First-principles data

With r2SCAN+rVV10//rev-vdW-DF2, we obtain for the reaction Ru(EtCp)* + O* → Ru* + cyclo[C(CH2CH3)CHCH(O)CHCH]* on Ru(10-11) (remark: this method puts whole depositions too far uphill) a ΔE of reaction with adsorbates at infinite separation of 1.17 eV.